DFT results

r2SCAN meta-GGA gives Sr15Pd5O24 (space group C2) a me* of 9.90 m₀.

r2SCAN meta-GGA gives BaGaPaO5 (space group C2/c) a me* of 36.00 m₀.

r²SCAN+U gives V4O3F9 (space group P1, No. 1) a me* of 20.00 m₀.

r²SCAN+U gives NpNiRa2O6 (space group Fm-3m, No. 225) a me* of 9.00 m₀.

r²SCAN+U+rVV10 gives Cr2O2BrF (space group Pmm2, No. 25) a me* of 2.10 m₀.

r²SCAN+rVV10 predicts that TmHoCs2Se4 (space group P2/m, No. 10) has a me* of 0.45 m₀.

r²SCAN+rVV10 predicts that half-Heusler BiPdNd has a me* of 0.48 m₀.

r²SCAN+rVV10 predicts that C16H12BrNO (space group P-1, No. 2) has a me* of 6.50 m₀.

r²SCAN+rVV10 predicts that Ag2SiSe3 (space group Cmc21, No. 36) has a me* of 0.16 m₀.

r2SCAN meta-GGA gives UKSbO6 (space group Ima2, No. 46) a me* of 38.00 m₀.

r²SCAN+rVV10 gives Ga2LaBr5 (space group C2/c, No. 15) a me* of 1.90 m₀.

r²SCAN+U predicts that Sr2MnO6H6 (space group P21/c, No. 14) has a me* of 0.44 m₀.

r²SCAN+rVV10 gives SnSe2 (tin diselenide) (space group R-3m, No. 166) a me* of 0.34 m₀. In the lab, SnSe2 (trigonal, P-3m1) shows an electron mass of 2.9 m_e (density-of-states).

r²SCAN+U predicts that MnNaAs2O7 (space group C2, No. 5) has a me* of 1.70 m₀.

r²SCAN+rVV10 predicts that Bi2CaS4 (space group Pnma, No. 62) has a me* of 0.65 m₀.

r²SCAN+rVV10 gives (NH4)2Zn5(HPO3)6·4H2O (space group P-1, No. 2) a me* of 1.30 m₀.

r2SCAN meta-GGA gives Ag2Cd3(P2O7)2 (space group P-1) a me* of 0.45 m₀.

r²SCAN+U+rVV10 gives C14H26CoO20S2 (space group P-1, No. 2) a me* of 4.40 m₀.

r2SCAN meta-GGA gives PdZnAg2F6 (space group P21/c, No. 14) a me* of 5.20 m₀.

r²SCAN+rVV10 predicts that K2Sb4S7 (space group C2/c, No. 15) has a me* of 0.72 m₀.

r2SCAN meta-GGA gives ZnSbBO5 (space group C2/c, No. 15) a me* of 0.41 m₀.

r²SCAN+rVV10 gives C18H14Cl2PdS2 (space group P-1) a me* of 18.00 m₀.

r²SCAN+U gives K3CaCr2O8H (space group C2/m) a me* of 11.00 m₀.

r²SCAN+U predicts that NiBiNaO4 (space group Imma, No. 74) has a me* of 0.54 m₀.

r²SCAN+rVV10 gives SnSbBS4 (space group P21) a me* of 0.58 m₀.

r2SCAN meta-GGA gives Ra2GeF8 (space group C2/m, No. 12) a me* of 0.51 m₀.

r2SCAN meta-GGA gives LiPaGeS4 (space group Imma) a me* of 6.80 m₀.

r2SCAN meta-GGA gives RbY(SeO3)Cl2 (space group P-1) a me* of 5.90 m₀.

r²SCAN+U+rVV10 gives MoCl4 (space group P-31m) a me* of 13.00 m₀.

r2SCAN meta-GGA predicts that GaPdAgF6 (space group P42nm, No. 102) has a me* of 47.00 m₀.

r²SCAN+U gives CuCo3(PO4)4 (space group Pm) a me* of 1.60 m₀.

r²SCAN+rVV10 predicts that C7H13IO5 (space group C2, No. 5) has a me* of 17.00 m₀.